According to mBEEF, Ag replacing Pt in Sc₄Pt₂PdCu (space group R3̄m, no. 166) (1 of 8 replaced) (remark: doubtful: it includes the strain energy of another functional's geometry) has a substitution energy of 2.10 eV. At the PET-OMat-S (machine-learned potential) level, Mn₂Fe₅Co (space group R3m, no. 160) shows a bulk modulus B_0 of 98 GPa. At the HSE level, Co substituting for Pd (4-fold site) in Y2Pd3RhGe4 (space group C222) (1 in 9) shows a substitution energy of 1.10 eV. According to r²SCAN, Hf₆Zn₇ (space group R3̄m, no. 166) has a length of lattice vector a of 5.199 Å, a lattice constant c of 28.68 Å, a density ρ of 11.35 g/cc, a nearest-neighbor distance averaged over all atoms of 2.709 Å and a minimum atomic pair distance r_min of 2.559 Å. According to GGA-PBEsol, U₃Fe₂PtGa₃ (space group P6̄, no. 174) (remark: doubtful) has a net magnetic moment μ of 0.31 μB/atom. At the r²SCAN level, AgCuAl₃ (space group P3̄m1, no. 164) shows a D(E) averaged from about 0.2 eV below to about 0.2 eV above E_F of 0.241 states/eV per atom. According to SG4, the (110) surface of CaNiGa2 (space group Cmcm) (3.7 Å film) (remark: doubtful: it includes the strain energy of another functional's geometry) has a surface energy γ of 1.26 J m-2. According to r²SCAN, neutral antisite Ti on the Nb sublattice in SrTi₂Nb₂O₆ (space group P4/mmm, no. 123) (supercell size: 44 atoms) has an average outward displacement of the defect's nearest neighbors of -0.052 Å and a largest host-atom relaxation distance of 0.073 Å. At the HSE level, Lu₂Cu₂O₅ (space group C2/m, no. 12) shows a theoretical E_g of 0.00 eV. At the GGA-PBEsol level, Ru₅Co₂(112̄0) (space group R3̄m, no. 166) (film thickness 4.0 Å) shows a surface energy γ of 3.04 J m-2. At the GGA-PBEsol level, SnAu(110) (space group Pm3̄m, no. 221) (film thickness 14.8 Å) shows an electron work function of 4.39 eV. According to r²SCAN, In replacing Ti in A15 Ti₃Pt (1 of 24 replaced) has a length of lattice vector a of 5.038 Å, a ⟨d⟩ from the doped site to its 14 NNs of 2.967 Å and a ΔV_atom/V_atom of 0.909 %.